DFT results

Calculations on YBiO4 (I4_1/amd) (lattice fixed to that of YVO4) with r2SCAN meta-GGA yield an electron band mass of 0.28 m0.
With HSE06+D3, we obtain for C20H18 (C2) (under biaxial strain of +2.4% in the (001) plane) a longest C–X distance (X = first-shell neighbor) of 1.506 angstrom and a perpendicular strain ε⊥ along the (001) normal of -3.504 %.
Calculations on CrRu2Rh6 (C2/m) with DFT-LDA (remark: doubtful: it includes the strain energy of another functional's geometry) yield a formation energy per atom of -0.01 eV atom⁻¹.
With r2SCAN+D3(BJ), we obtain for hexachlorobenzene (perchlorobenzene) an electron band mass of 0.87 m0.